Compound, Space group, Case, Theory, Remark, Result
A-lanthanum sesquioxide, -, point defect Ir_{La}, r2SCAN with HSE06 band edges, "spin-orbit coupling matters here, and is left out; less sure for a partly filled d or f shell; r2SCAN misplaces the host's 4f levels; the carriers may be the host's own; a charge may not be stable; the host's gap may be too narrow", charge-state transition level (4+/3+) referenced to the VBM 0.48 eV; charge-state transition level (4+/3+) under the CBM 4.80 eV
bare (111)-oriented aluminum surface, -, "surface Al atom (bonded to 3 Al, and to F and N of the adsorbate; 1.1 Å above the adsorbate-free surface's top heavy atom) beside reacted NF3 (split into N (on Al) and 3 × F (on Al)), surface coverage 0.91 nm⁻²", r2SCAN ΔSCF on r2SCAN+rVV10 geometries, "its lab check passed, but had no case like this; other products may be lower", "Al 2p3/2 BE (vs. E_F, one-point calibration to experiment) 73.09 eV; binding energy offset of the aluminum 2p3/2 photoemission peak from the substrate's own peak 0.44 eV; Al 2p3/2 initial-state shift vs. the substrate line -0.12 eV; final-state (screening) contribution to the Al 2p3/2 binding energy shift from the substrate line 0.56 eV"
interstitial hydrogen in amorphous indium gallium zinc oxide (In:Ga:Zn = 10:1:1), -, -, DD-PBE0 + transition-state theory with r2SCAN prefactors, "a learned potential made the glass; the activation energy is too high, to judge by measurements", "sample-to-sample σ of the diffusion activation energy E_a(D), charge +1, temperature range 100–400 °C 0.16 eV"
gaseous ZnMe(Me-amd), -, "name: (N,N'-dimethylacetamidinato)(methyl)zinc", binary-encounter-Bethe (BEB) theory on G0W0 levels//ωB97X-D3(BJ), not checked against measurements, ionization rate constant K_iz for Maxwellian electrons at T_e = 2 eV 7.6e-16 m³/s; ionization rate constant K_iz for Maxwellian electrons at T_e = 3 eV 5.1e-15 m³/s; ionization rate constant K_iz for Maxwellian electrons at T_e = 5 eV 3e-14 m³/s; ionization rate constant K_iz for Maxwellian electrons at T_e = 10 eV 1.5e-13 m³/s
"Ga-site-doped GaN (P63mc, [Hf]/([Hf]+[Ga]) = 2.78%, N_Hf = 1.2×10²¹ cm⁻³)", -, "periodically repeated neutral dopants, lattice constants fixed at the undoped r2SCAN values, no SOC", TASK on r2SCAN geometries, not checked against measurements, E_F − E_CBM 1.301 eV
amorphous In-Ga oxide (In:Ga = 1:5), -, "In atom (bonded to 6 O at 2.05 to 2.48 Å), defect-free, quenched sample 6", r2SCAN, "such values missed their lab check, which had only other elements; a learned potential made the glass", ¹¹⁵In NMR quadrupolar coupling parameter C_Q -235 MHz; EFG asymmetry parameter η 0.56
Sc_ad on free-standing ML 2H-MoSe₂, -, -, HSE06, such values missed their lab check, charge-state transition level (2+/+) referenced to the VBM 0.43 eV; charge-state transition level (2+/+) under the CBM 1.54 eV; absolute (+2/+1) transition level (vacuum level = 0) -5.29 eV
beta-gallium sesquioxide, C2/m, "point defect Alᵢ, charge state +3, free-carrier scattering neglected, defect concentration 1 × 10²⁰ cm⁻³, directionally averaged", r2SCAN + T-matrix and Boltzmann transport, this method missed its lab check on dopants that give free carriers; the defect's scattering is probably a little low, κ_lat at room temperature with defect-induced IFC changes alone (defect mass set to zero) 12.5 W/m·K
Pt, Fm-3m, "I migration by the interstitial mechanism, on the way I takes a site of Pt and pushes that atom out", r2SCAN+rVV10 + harmonic transition-state theory on rescaled r2SCAN geometries and vibrations, "not checked against measurements; run without spin, though r2SCAN would give the crystal moments; the small cell strains the interstitial, raising its energy; the small cell strains the saddle, raising its energy; one saddle of the network is mostly a move of host atoms, with an assumed prefactor; most of the impurity would be trapped at vacancies, so a measured diffusivity would be lower", common logarithm of the diffusion constant in m² s⁻¹ at 100 °C -13.2; common logarithm of the diffusion constant in m² s⁻¹ at 400 °C -10.1; common logarithm of the diffusion constant in m² s⁻¹ at 800 °C -8.7; diffusion activation energy Q (from the slope of the Arrhenius plot at 400 °C) 0.51 eV; log10 of the diffusion pre-exponential factor D_0 (m²/s) at 400 °C -6.2
Rh(Me-amd)(CO)₂(ads) → Rh(CH₃NC(CH₃)NCH₂)(CO)₂(ads) + H(ads) on the Rh(111) surface precovered with 5.1 C₂H₅ per nm², -, "1.57 nm² cell, Me-amd: N,N'-dimethylacetamidinate", harmonic transition-state theory on RPBE//rev-vdW-DF2, "any barrier to entering the layer is left out; may be too fast, as any rise to the separated fragments isn't counted", "log10 of the reactive uptake coefficient at 300 °C, excluding site blocking by the layer -36.2"
amorphous InGaZnO4 with 6.9 OH per nm², -, "Al atom (in AlCl; bonded to Cl, and to 3 O of the surface) of the adsorbed product of the step O-H* + O-AlCl2* → (O)2AlCl* + HCl (earlier: AlCl3 monomer binds at O-H and loses Cl as HCl), coverage 0.86 per nm²", r2SCAN ΔSCF on r2SCAN+rVV10 geometries, "not checked against measurements; one small patch, and a learned potential made the glass; the surface is metastable, as it has a lower form; the product may have lower forms", shift in Al 2p3/2 core ionisation energy relative to aluminum attached to 3 Cl in AlCl₃ gas -4.24 eV; initial-state part of BE(Al 2p3/2) − BE(2p3/2 of Al bonded to 3 Cl in AlCl₃ gas) -3.19 eV; core-hole screening part of the Al 2p3/2 CLS relative to Al coordinated to 3 Cl in an isolated AlCl₃ molecule -1.05 eV
amorphous InGaZnO_x (In/Ga/Zn molar ratio 1/3/2), -, "Zn atom (bonded to 5 O; 3.30 Å from the defect) at an O vacancy holding one H (charge -1; as H on metal; the missing O was bonded to 2 Ga and 1 Zn; nearest metals Ga at 1.6 Å, Zn at 1.7 Å, Ga at 1.9 Å, Ga at 2.9 Å and Zn at 3.4 Å)", LAK on r2SCAN geometries, "such values missed their lab check; a learned potential made the glass; it may ionize in a larger cell; metals trap two of the electrons, and in HSE06 such forms are almost never as stable as charge +1", QCC C_Q for Zn-67 23.9 MHz
Ru(0001) surface step NH₃(a) → NH₂(a) + H(a) (1.9 MeCp/nm² preadsorbed), -, A = 1.59 nm², harmonic transition-state theory on RPBE//rev-vdW-DF2, any barrier to entering the layer is left out, "log10 of the reactive uptake coefficient at 300 °C, excluding site blocking by the layer -9.0"
"AlN(10-10), with one NH2 on each top Al and one H on each top N", -, "band of the bend of NH bonded to three Al (the 4th highest in wavenumber of 4 such; 2 modes per cell) at the reacting site before the step N-H* + N-Hf(NH2)3* → (N)2Hf(NH2)2* + NH3 (earlier: HfCl4 binds at N-H and loses Cl as HCl, then NH3 replaces the grafted group's Cl with NH2, releasing HCl (three times)), 0.9 nm² cell", rev-vdW-DF2, -, intensity-weighted mean harmonic frequency 872 cm-1
"wurtzite AlN alloyed with Mg and Zr at 8.33% and 8.33% of the cation sites, respectively", -, "+2% biaxially strained (0001) film, disorder represented by a single Al₄₀Mg₄Zr₄N₄₈ SQS, concerted polarization flip through the flat-layered hexagonal structure", LDA, the same calculation in r2SCAN+rVV10 missed its lab check; real films switch at far lower fields, "ideal coercive field from the steepest point of the switching energy profile, forward 17.8 MV/cm; intrinsic coercive field from max. dE/dP along the path, backward switching 17.7 MV/cm"
amorphous InGaZnO_x (In/Ga/Zn molar ratio 2/1/1), -, "In atom (bonded to 6 O; 3.69 Å from the defect) at an O vacancy (charge 0; the missing O was bonded to 1 In, 2 Ga and 1 Zn; nearest metals Ga at 1.6 Å, Ga at 1.6 Å, In at 2.2 Å, Zn at 2.4 Å and In at 3.7 Å)", r2SCAN, "such values missed their lab check, which had only other elements; a learned potential made the glass", ¹¹⁵In NMR quadrupolar coupling parameter C_Q -215 MHz; EFG asymmetry parameter η 0.75